First-principles data

Formula	Space group	System	Theory	Calculated band gap [eV]
AlGa$_{6}$PSb$_{6}$	#44	-	DFT-r2SCAN	0.63
Sc3Ru2Ga	P4/mmm	-	DFT-HSE06	0.00
MnNa$_{2}$F$_{6}$	#12	cell parameters taken from Ag$_{2}$MnF$_{6}$	MGGAC	3.69
MgY2Te4	R-3m	on the lattice of MgBi2Te4	GW (G0W0 from r2SCAN)	2.04